Task: estimate the ωB97X-D3(BJ) result for the reaction of TaF5 with PH3 to form Ta(PH2)F4 and HF in the gas phase.
Answer: reaction entropy change ΔS at 298 K and a pressure of 1 bar 7.2 J/(mol K) and ZPE contribution to the enthalpy of reaction 1.4 kJ/mol

Q: What does LDA give for rutile TiO2 with 1 Lu for Ti and 1 F for O in 16 formula units (lowest arrangement found, stress-free, space group Cm, the ideal rutile cell's axes a ≤ b) (remark: the same calculation in r2SCAN+rVV10 missed its lab check; the rutile cell can't hold a distortion that may lower it; the cell is polar, so this may be a frozen ferroelectric's response; undoped rutile TiO2 comes out much too soft)?
A: The frequency of the soft mode polarized along a is 37 1/cm, the soft-mode frequency along the b axis is 37 1/cm, the frequency of the soft mode polarized along c is 54 1/cm, the soft-mode share of the a-axis lattice permittivity is 0.21, the Δε_soft/ε_ion along b is 0.21 and the ratio of the soft-mode dielectric strength to the ionic permittivity along c is 0.62.

Task: estimate the TASK result for O_N near the interface of the Si3N4-capped polar faces of GaN (d = 3.9 Å into GaN, interface 1: Ga-polar GaN(0001)/Si3N4) (remark: one site in one model; shallow levels aren't counted).
Answer: charge state with the lowest formation energy at every Fermi level in the GaN gap 1 e

Task: estimate the PBEsol on r2SCAN geometries result for a single interstitial Zn atom in a-SiOCN:H with 11% H (q = +2, midgap Fermi level, mean over the most stable site in each supercell) (remark: not checked against measurements; the glass is a bond-switching model).
Answer: dissolution energy relative to bulk Zn 3.08 eV and solution energy relative to a free Zn atom 1.50 eV

Task: estimate the ωB97X-D3(BJ) result for the reactant complex of the gas-phase abstraction Ru(chd)(CO)3 + O → Ru(cyclo[CH2CHCHCHCHCH])(CO)3 + OH (triplet; chd: 1,3-cyclohexadiene).
Answer: ΔS(298 K, 1 bar) relative to separated reactants -96.1 J/(mol K), length of the additional Ru-O bond between the two reactants 1.86 angstrom, MBO(Ru–O) for the additional bond between reactants 1 and 2 1.19, sum of Hirshfeld atomic charges Σq over the fragment from reactant 1 0.29 e and fragment spin population of reactant 1 1.00

Task: estimate the TASK on r2SCAN+rVV10 geometries result for 2H-WSe2 (space group P63/mmc) with P replacing 1% of the Se atoms (3.2×10²⁰ cm⁻³) (layered bulk, neutral dopants in a periodic supercell, undoped r2SCAN+rVV10 lattice parameters, without SOC) (remark: not checked against measurements; the mass is rough, as the band is strongly mixed).
Answer: doped-to-undoped band velocity ratio at the Fermi surface, corrected for supercell band folding 0.90

Q: What does r2SCAN ΔSCF on r2SCAN+rVV10 geometries give for a surface N atom (bonded to 2 H and Si, and to C of the adsorbate; donating an H bond to N; 0.5 Å below the adsorbate-free surface's top heavy atom) beside intact adsorbed hexafluoroacetylacetone (enol) on amorphous Si2N2O terminated with 1.7 NH2, 3.4 OH and 3.4 NH per nm² (adsorption density 0.85 nm⁻²) (remark: its lab check passed, but had no case like this; one small patch, and a learned potential made the glass; the surface is metastable, as it has a lower form; at best metastable, as a reacted form is lower)?
A: The N 1s BE (vs. E_vac of the adsorbate-free surface, one-point calibration to experiment) is 405.72 eV, the nitrogen 1s core-electron binding energy shift (ΔCEBE) from the same level in the substrate is 3.52 eV, the N 1s BE shift from the substrate line (initial-state part only) is 3.09 eV and the core-hole screening contribution to the N 1s BE shift relative to the substrate signal is 0.43 eV.

Q: What does TASK on r2SCAN+rVV10 geometries give for a short-circuited Ir(111)/Hf0.5Zr0.5O2(111)/Ir(111) capacitor with the film in the ferroelectric Pca2_1 phase (6 cation planes thick, ordered alloy, fcc Ir strained to fit the film, abrupt single-domain model, polarization counted from cubic fluorite, with 1/2 O removed and 1/2 F added for each outermost cation at its top interface, at the top electrode) (remark: the same calculation in r2SCAN+rVV10 missed its lab check; includes any change in the interface's bonding)?
A: The electron barrier with polarization pointing away from the electrode minus that with it pointing toward the electrode is -0.25 eV.

Q: What does transition-state theory on r2SCAN+rVV10 give for the reaction In(CH3)3(g) + H* → In(CH3)2* + CH4(g) (exchange with a surface group; the molecule's C atom bonds to the surface group's H atom, and the rest of the molecule stays on the surface) at a surface In atom on H-covered InN(0001) (H on three top atoms in four, 1.30 nm² cell) (remark: not checked against measurements; a carrier lies partly on the slab's underside; other bonds change too)?
A: The log10 of the reaction rate per free site in s⁻¹ from the gas at 1 Torr and 400 °C is -0.4, the log10 of the reaction rate per free site in s⁻¹ from the gas at 1 Torr and 550 °C is -0.3 and the log10 of the reaction rate per free site in s⁻¹ from the gas at 1 Torr and 700 °C is -0.2.

Task: estimate the r2SCAN+rVV10 result for the band of the bend of OH bonded to Si (mixed with the rock of CH3 bonded to Si; the lower in wavenumber of 2 such; one mode per cell) at the reacting site after the step O-H* + SiMe3(NMe2) → O-SiMe3* + HNMe2 on α-quartz SiO2(0001) with 9.7 geminal silanols per nm² (1.4 nm² cell) (remark: such values missed their lab check in r2SCAN+rVV10; the product may have lower forms).
Answer: harm. freq. 849 1/cm

Task: estimate the RPBE//rev-vdW-DF2 result for the reaction Ru(acac)2(CO)2* → Ru(CH3C(O)CC(CH3)O)(acac)(CO)2* + H* on Al-terminated RuAl(100) precovered with 1.9 acac per nm² (1.61 nm² cell, acac: acetylacetonate) (remark: an adsorbed state may be short-lived).
Answer: activation energy (Ea) relative to the adsorbed reactant state 0.80 eV

Q: What does r2SCAN give for Ga-Y co-doped wurtzite AlN with 12.5% Ga and 12.5% Y on the cation sites (zero stress, single Al36Ga6Y6N48 SQS, homogeneous polarization switching via the nonpolar h-BN-like phase)?
A: The Ps along c (ΔP/2) is 124.8 μC/cm².